Calculated properties

TASK run on LaYCN2O2 (space group P3m1), neutral La vacancy, 28-atom cell finished: net spin moment of the cell = 3 μB, largest spin moment on one atom = 0.681 μB